Formula & Case & Method & Remark & Result \\
\hline
clean InN(0001)-2×2 with In adatoms & reaction HCl(g) → Cl* + H* (dissociative adsorption; Cl goes to the In adatom and H to the In rest atom) at an adatom and the nearest rest atom (bare In and bare In), 1.30 nm² cell & RPBE//r2SCAN+rVV10 & r2SCAN+rVV10 missed its lab check on barriers; a barrierless path may exist; the path was followed in a higher electronic state; the surface has already gained unpaired spins & forward reaction barrier from the adsorbed state 0.17 eV \\
chlorinated ($\bar{1}$11) facet of m-HfO$_2$ carrying 9.2 Cl per square nanometre & ligand transfer Cl* + Si(CH3)3(NMe2) → NMe2* + SiCl(CH3)3, which hands NMe2 to a top Hf atom (originally bonded to 4 O and 3 Cl), 1.31 nm² surface cell & HSE06-D3(BJ)//r2SCAN+rVV10 & r2SCAN+rVV10 missed its lab check on barriers; a higher saddle may lie on the way; includes the strain of a crowded layer & intrinsic barrier from the adsorbed state 2.90 eV; transition-state energy relative to the separated reactants 2.27 eV; max_(i<j) (E$_j$ − E$_i$) along the reaction path, including desorption 2.90 eV \\